Calculated properties

r2SCAN+rVV10 predicts that the reaction O-Ti(OiPr)3* → O-TiH(OiPr)2* + Me2C=O (β-hydride elimination; following O-H* + Ti(OiPr)4 → O-Ti(OiPr)3* + iPrOH; the grafted Ti is bonded to one O and one OH of the surface) on hydroxylated anatase TiO2(001) surface with a terminal OH density of 4.7 nm⁻² (1.28 nm² supercell) (remark: not checked against measurements; the path ends above the lowest product, and the step's own rise may be far lower; the saddle may be that of another motion) has an overall activation energy, largest rise from any state to a later one, with desorption included of 2.68 eV. DFT (r2SCAN) gives trisilicon tetranitride (Si3N4) (P31c) (α-Si3N4-type, uniaxial tension along [2-1-10], other stresses relaxed) a length of the most stretched Si–N bond at 0% tensile strain of 1.739 Å, a length of the most stretched Si–N bond at 1% tensile strain of 1.747 Å, a length of the most stretched Si–N bond at 2.5% tensile strain of 1.759 Å, a length of the most stretched Si–N bond at 5% tensile strain of 1.780 Å, a length of the most stretched Si–N bond at 7.5% tensile strain of 1.805 Å and a length of the most stretched Si–N bond at 10% tensile strain of 1.833 Å. PBEsol + Landauer transport gives Mn at the Σ5 (310)[001] symmetric tilt grain boundary in fcc Ir (substituting for Ir, 4.28 solute atoms per nm²) (remark: the same calculation in r2SCAN missed its lab check on pure metals' clean boundaries; the solute changed the boundary's structure; what a magnetic solute adds depends strongly on the functional; may not be converged) a change in specific resistance relative to the clean grain boundary of -0.020 fΩ m², a RA of 0.764 fΩ m², an electron reflection coefficient R (mean) of 61.1 % and a Landauer G/A of 0.7999 ×10¹⁵ S/m². PBEsol on r2SCAN+rVV10 geometries gives a short-circuited Pt(111)/Hf0.5Zr0.5O2(111)/Pt(111) capacitor with the film in the ferroelectric Pca2_1 phase (6 cation planes thick, ordered alloy, fcc Pt strained to fit the film, abrupt single-domain model, polarization counted from cubic fluorite, with Ta in place of all the outermost cations and 1/2 O added for each outermost cation at its top interface, polarized away from the top interface) (remark: not checked against measurements; an electrode reconstructed) an E⊥ in the film (normal to the film plane, negative if opposing P) of 3.2 MV/cm.